Calculated properties

Task: estimate the a mean-field microkinetic model on optB88-vdW//rev-vdW-DF2 (worse than guessing on published processes) result for AB-type thermal ALD of Ru on Ru(0001) (A = [RuCl2(CO)3]2, B = (CH3)3CNH2) (doses: 10 Pa for 2 s then 100 Pa for 10 s, with 5 s purges) (remark: this model missed its lab check; the model has no sink for the precursor's carbon, so any that stays limits growth; unlimited, CVD-like growth from an endless supply of gas).
Answer: net Ru GPC at 300 °C 0.18 atoms/nm² and net Ru GPC at 400 °C 12 atoms/nm²